Calculated properties

At the r2SCAN level, O at the coincidence interface of Mo(110) with Ti(0001) (one solute atom per 1.05 nm², matched at 15:14 surface cells, rotated by 0.4°, Ti strained by 1.4% and -0.6%) (remark: not checked against measurements; an idealized interface, with no sites tried inside the Ti; the partner has distorted; a lower, rearranged form isn't counted) shows a segregation energy from an interstitial site in bulk Mo (negative if bound) (most stable site) of -4.80 eV.
At the PBE0-D3(BJ)//ωB97X-D3(BJ) level, gaseous SnMeBr2 (name: dibromo(methyl)tin) (remark: not checked against measurements) shows a vertical ionization energy of 8.40 eV, an adiabatic ionization energy of 7.56 eV, a vertical electron affinity of 2.37 eV, an adiabatic electron affinity of 3.07 eV and an anion vertical detachment energy of 3.44 eV.
According to B2GP-PLYP-D3(BJ)//ωB97X-D3(BJ), the gas-phase dissociative ionization e⁻ + GaH(NMe3) → GaH + NMe3⁺ + 2 e⁻ (remark: not checked against measurements) has a thermochemical threshold energy at 0 K of 8.36 eV.
At the ωB97M(2)//PBE0-D3(BJ) level, the gas-phase reaction SbMe2(iBu) → SbMe2 + iBu shows a bond dissociation enthalpy at 298 K of 246.7 kJ/mol.
According to harmonic transition-state theory on r2SCAN+rVV10//rev-vdW-DF2, CCHNC(a) → CHC(a) + CN(a) on the nickel (111) surface (remark: the same calculation in rev-vdW-DF2 missed its lab check on barriers) has a log10 of the forward rate constant in s⁻¹ (200 °C) of 4.2, a log10 of the forward rate constant in s⁻¹ (300 °C) of 5.9, a log10 of the forward rate constant in s⁻¹ (400 °C) of 7.1 and a log10 of the backward rate constant in s⁻¹ (300 °C, per site at unit coverages) of 0.9.
At the r2SCAN on r2SCAN+rVV10 geometries level, a surface Al atom (bonded to 6 Ni and 4 Al, and to O and C of the adsorbate; 0.1 Å above the adsorbate-free surface's top heavy atom) beside reacted Cr(CO)6 (split into C5CrO5 (on Al and Ni) and CO (on Ni)) on bare, unpassivated (110) NiAl (coverage 1.08 × 10¹⁴ cm⁻²) (remark: other products may be lower) shows a Bader charge of Al (ground state) of 2.05 e and a Bader charge of Al (with the core hole, counting its charge) of 1.08 e.
According to ωB97M-V//ωB97X-D3(BJ), gaseous SnHMe2 (name: hydridodimethyltin) has a Sn 5p share of the extra electron's orbital in the relaxed anion of 58 %, a Sn 5s share of the extra electron's orbital in the relaxed anion of 21 %, a C 2p share of the extra electron's orbital in the relaxed anion of 10 %, a H 1s share of the extra electron's orbital in the relaxed anion of 8 % and a root-mean-square radius of the extra electron's orbital in the relaxed anion of 2.0 Å.
At the HSE06 ΔSCF on r2SCAN geometries level, an O atom (of a hydroxyl; neighbours Ga at 2.07 Å (which has 5 O), Zn at 2.15 Å (4 O), In at 2.46 Å (5 O); H at 0.970 Å; 0.97 Å from the defect) at interstitial H (charge -1; as a hydroxyl; nearest metals Ga at 2.4 Å, Zn at 2.6 Å, In at 2.8 Å, Zn at 3.3 Å and Zn at 3.4 Å) in amorphous InGaZnO4 of low density (4.75 g/cm³) (remark: a learned potential made the glass; metals trap two of the electrons, and in HSE06 such forms are almost never as stable as charge +1; includes a lasting rearrangement of the glass; without the cell's charged background, about 0.2 eV higher per unit of positive charge) shows a core-level O 1s binding-energy shift (relative to its element's mean in the defect-free film) of 1.35 eV.